DFT results

We ran r2SCAN+U on the lithium manganese iron oxide LiMn2FeO6 [R3] and found that its formation energy from the elements is -1.92 eV/atom.

We ran r2SCAN+rVV10 on Na2TlBS3 [Cm] and found that its formation energy from the elements is -0.82 eV/atom.